Fe₂PtPd [Cmcm, orthorhombic] by EAM (force field) → energy difference ΔE with respect to the Pmmm ordered configuration 0.831 meV/atom
BiAuPdSn [P3m1, trigonal] by PET-MAD-S 1.6 (machine-learned potential) → bulk modulus B 77 GPa
Pb₂HfNbO₆ [P4/mmm, tetragonal], -0.75% biaxial strain parallel to (001) by DFT (PBEsol) → a-axis length 4.041 Å, c lattice constant 8.197 Å, calculated density 9.700 g/cm^3, average nearest-neighbour interatomic distance 2.187 Å, shortest center-to-vertex distance in the Hf coordination polyhedron 2.020 Å, largest Hf–ligand distance in the first coordination shell 2.080 Å
Sn₃Si₄Ge₇ [R3m, rhombohedral], (0001) biaxial strain, ε∥ = +1.5%, ε⊥ = 0 by DFT (PBE) → average nearest-neighbour interatomic distance 2.494 Å, shortest center-to-vertex distance in the Ge coordination polyhedron 2.424 Å, largest Ge–ligand distance in the first coordination shell 2.699 Å
D03 Fe₃Al by DFT-LDA → mean density of states in a window of roughly ±0.2 eV centred on EF 0.877 states/eV per atom, average vF 2.634 10⁵ m/s, spin polarization near EF -52.92 %, maximum atom-resolved spin moment 2.433 Bohr magnetons; vs expt.: ordered moment = 2.18 μB (DO3, for Fe, 300 K, Fe_II site, spin moment, corrected to perfect atomic order)
Co₃NiSi₈ [C2/m, monoclinic], -1% uniaxial deformation along [010] by GFN1-xTB (tight binding) → total energy per atom referenced to zero strain 0.460 meV/atom, axial stress under uniaxial loading (tensile positive) -1.085 GPa
HfReS₂Se₂ [P3m1, trigonal] by r2SCAN meta-GGA (remark: doubtful: it includes the strain energy of another functional's geometry) → heat of formation -0.81 eV/atom
β-Ga₂O₃ by WC (remark: doubtful: it includes the strain energy of another functional's geometry) → structural energy difference relative to the R-3c form 44.86 meV/atom
MnCr₂O₄ [F-43m, cubic], (001) biaxial strain, ε∥ = +2%, ε⊥ = 0 by r2SCAN meta-GGA → magnetic moment 0.86 μB/atom; vs expt.: unstrained MnCr2O4 (spinel, Fd-3m): saturation moment per atom = 0.166 μB (0 K)
Cu₂ScGaO₄ [P-3m1, trigonal] by DFT (PBE) (remark: without LO-TO splitting) → highest-frequency Γ mode without LO–TO splitting 713 cm-1
PtNi3Al4 [P4/mmm], +0.8% biaxial strain in the (001) plane by r2SCAN meta-GGA → calculated bandgap 0.00 eV
BiInSb4Te9, sheet, -0.8% biaxial strain in its plane by PET-MAD-S 1.6 (machine-learned potential) → total energy per atom referenced to zero strain 0.895 meV/atom, mean normal membrane stress (tension positive) -0.570 N/m
Li2InSn [Fm-3m], at 8 GPa by AM05 (remark: doubtful) → average vF 11.92 10⁵ m/s
NbMoO5 [Amm2], +2.4% biaxial strain in the (001) plane by PET-OMat-S (machine-learned potential) → volume 14.6 Å³ per atom
WVSe2Te2 [P-6m2], on the lattice of WMoSe2Te2 by rev-vdW-DF2 → average nearest-neighbour interatomic distance 2.623 Å, average V-site bond length (6 nearest neighbors) 2.675 Å
PtPd₂NiGe₄ [Pm, monoclinic] by AM05 → calculated bandgap 0.00 eV